DFT results

Hf1 Na2 O6 Te1 (R-3, No. 148) was studied in DFT-PBEsol, where its ΔHf equals -2.11 eV per atom.
Within PET-MAD-S 1.6 (machine-learned potential), S1 Sb1 Sc2 (R3m, No. 160) is found to have a ΔHf of -1.43 eV per atom.
Within LDA+SOC, Ru4Al3Ge (Pmmm) (remark: doubtful: it includes the strain energy of another functional's geometry) is found to have a ΔHf of -0.57 eV per atom.
Within PET-OMat-S (machine-learned potential), silver titanium tin carbide (AgTi4SnC2) (P-6m2, No. 187) is found to have a ΔHf of -0.63 eV per atom.